isolated slab with 6 metal-atom layers built from bulk P42/nmc Hf0.5Zr0.5O2 in the (001) orientation, indexed on a 3.6 × 3.6 × 5.2 Å cell, Hf and Zr in alternate planes, at +1.5% biaxial strain, bare, held to its symmetry by r2SCAN on r2SCAN+rVV10 geometries (remark: not checked against measurements; keeps its phase only while its symmetry is held) => surface energy γ (mean of both faces, relative to the equally strained crystal) 1.44 J m-2, relative energy (unstrained monoclinic P21/c bulk taken as zero) 528.6 meV per cation, magnitude of the vacuum-level offset between the two faces 0.00 eV
a free-standing (111) film of 5 cation layers cut from polar orthorhombic (Pca21) HfO2, polar axis c, 1×2 cell, with 1 × (O²⁻ added on the positive face and O²⁻ taken off on the negative face) per 90 Å² cell by PBEsol on r2SCAN+rVV10 geometries (remark: not checked against measurements) => surface energy γ (mean of both faces) 1.35 J m-2, E − E(bulk monoclinic P21/c) 439.1 meV per cation, energy of the uncleaved crystal above the bulk monoclinic phase (space group P21/c) 60.0 meV per cation, reaction energy ΔEr for placing charges on the bare slab's two surfaces (per pair, exothermic if negative) -0.782 eV, vacuum level difference between the polar faces (positive minus negative) 0.22 eV